DFT results

monoclinic ZrO2 (space group P21/c), Ni on Zr's site, charge -2, spin 1, about C1 symmetry by DD-PBE0 on HSE06 geometries -> total spin population on the Ni atoms 1.75 electrons, total spin population on the O atoms 0.24 electrons, total spin population on the Zr atoms 0.02 electrons